| compound | system | method | remark | result |
|---|---|---|---|---|
| O interstitial near the SiO2/Si3N4 interface | 2.9 Å inside a-Si3N4 from interface 1, Si coordination number 2 (q = +1) and 2 (q = -2) | HISS | one site in one model; includes a wider rearrangement of the stack; the same calculation in HSE06 missed its lab check | transition level above valence band of amorphous Si3N4 (0/-2) 3.58 eV |
| near-interfacial V_N in an amorphous Al2O3/Si3N4 bilayer, both layers amorphous | site with 2 Al and 2 Si neighbors in amorphous Si3N4, 0.2 Å away from interface 2 | HISS | one site in one model; a metastable level in HSE06; the same calculation in HSE06 missed its lab check | transition level above valence band of amorphous Si3N4 (+1/0) 2.00 eV |